Computed values

CuNCl (P-3m1); r2SCAN+D3; total magnetic moment per atom 0.00 μB/atom
A15 vanadium-gallium; DFT-r2SCAN; total magnetic moment per atom 0.00 μB/atom
InPdLa (P-62m); DFT-PBE; total magnetic moment per atom 0.00 μB/atom
HgFr2GeTe4 (I-42m); r2SCAN+rVV10; total magnetic moment per atom 0.00 μB/atom
NbI2Br2 (Immm); r2SCAN+rVV10; total magnetic moment per atom 0.00 μB/atom
VKBr3 (P63/mmc); r2SCAN+U+rVV10; total magnetic moment per atom 0.00 μB/atom
beta-lithium nitride; DFT-r2SCAN; total magnetic moment per atom 0.00 μB/atom
Fe2MnGeO6 (R-3); r2SCAN+U; total magnetic moment per atom 0.00 μB/atom
HgBO2 (C2/c); DFT-r2SCAN; total magnetic moment per atom 0.00 μB/atom
VFeSb (P-3m1); DFT-PBE; total magnetic moment per atom 0.07 μB/atom
TaLi2As2 (P-3m1); DFT-r2SCAN; total magnetic moment per atom 0.00 μB/atom
LaRhAsO (P4/nmm); DFT-PBEsol; total magnetic moment per atom 0.00 μB/atom